Calculations on a surface Zr atom (bonded to 6 O, and to Cl of the adsorbate; 1.5 Å below the adsorbate-free surface's top heavy atom; one of 2 alike) beside reacted PCl3 (split into ClP (on O) and 2 × Cl (on Zr)) on ZrO₂(-111) (monoclinic, hydroxylated, bridging OH at 4.5 nm⁻²) (θ = 0.75 nm⁻²) with PBEsol ΔSCF on r²SCAN+rVV10 geometries (remark: its lab check passed, but had no case like this; other products may be lower; less sure for a transition metal in a compound) yield a zirconium 3d5/2 core-electron binding energy shift (ΔCEBE) from the same level in the substrate of 0.16 eV.